Calculated properties

BaF2 (111) (Fm-3m) on an Ag (111) (Fm-3m) substrate
functional: r²SCAN+rVV10
remark: an idealized interface; this method failed its lab check
inverse interface capacitance (electronic response only): 1.3 m²/F
additional equivalent oxide thickness (EOT) with clamped ions: 0.4 Å

Sb (0001) coating on RhSi (110)
functional: r²SCAN+rVV10
work of separation: 0.95 J m⁻²
work of adhesion (capped at twice the metal surface energy): 0.60 J m⁻²
Young contact angle θY: 0 °
equilibrium interface separation deq: 1.89 Å

SrSb2O6 (10-11) (P-31m)/ZnSnSb2 (110) (I-42d)
functional: r²SCAN+rVV10 with HSE06 band edges
valence band offset of SrSb2O6 with respect to ZnSnSb2: -3.68 eV
conduction band offset of SrSb2O6 with respect to ZnSnSb2: 0.81 eV

Ti (0001) coating on anatase-structured TiO2 (101)
functional: r²SCAN+rVV10
equilibrium interface separation deq: 1.06 Å

interfacial tin impurity on silicon lattice sites, Ti5Si3(0001) on Si(111), at a coverage of 1.95 × 10¹⁴ atoms cm⁻²
functional: r2SCAN
remark: another sort of site lies lower; the contact is strongly strained; a lone dopant may differ; an idealized interface; this method failed its lab check
ΔE vs. main interface site (Si site, Si interior): 0.73 eV
E(Si site, 6th atomic layer of Si) − E(main interface site): 0.68 eV
substitutional impurity energy in the third atomic plane of silicon, referenced to the principal interface site: 0.50 eV
energy for Si-site substitution in the second atomic layer of Si with respect to the main interfacial site: 0.00 eV
substitutional impurity energy in the first atomic plane of silicon, referenced to the principal interfacial site: 0.32 eV
dopant energy on the Si sublattice deep inside Ti5Si3, relative to the primary interface site: 1.02 eV

Mg2Cu/4H-SiC (000-1) interface
functional: r²SCAN with HSE06 band edges
remark: this method failed its lab check
electron barrier height: 1.92 eV
hole barrier height: 1.22 eV

monolayer ZrS2 on Ir(100)
functional: r²SCAN+rVV10
remark: the sheet didn't stay whole
Wad (unrelaxed): 2.357 J m⁻²
interfacial separation d_int: 2.071 Å
work function Φ of the contact: 5.745 eV
change in E_vac after adding the 2D layer: -0.588 eV

CuI (100) (F-43m)/CdS (100) (F-43m), fit 2
functional: r²SCAN+rVV10 with HSE06 band edges
remark: not checked against measurements
valence band offset of CuI with respect to CdS: 1.59 eV
conduction band offset of CuI with respect to CdS: 2.03 eV

Zr9S2 (001) (I41/amd) on a Nb (100) (Im-3m) substrate
functional: r²SCAN+rVV10
work of separation: 3.79 J m⁻²
minimum distance across the interface d_min: 2.68 Å
contact potential difference (CPD): 0.00 eV

P63/mmc Ti2InN(0001) on Fm-3m ZrO2(111)
functional: r²SCAN+rVV10 with HSE06 band edges
remark: this method failed a lab check: a barrier's change between two metals on one substrate
electron barrier height: 0.71 eV
hole barrier height: 4.28 eV

Mo2B on AlGaN2(000-1)
functional: r²SCAN with HSE06 band edges
remark: this method failed its lab check
electron barrier height: 1.34 eV
hole barrier height: 2.85 eV

P-4m2 HgCdTe2(100) [zincblende (110)] on Cmc21 HfGeTe4(010)
functional: r²SCAN+rVV10 with HSE06 band edges
valence band offset of HgCdTe2 with respect to HfGeTe4: -0.69 eV
conduction band offset of HgCdTe2 with respect to HfGeTe4: -0.91 eV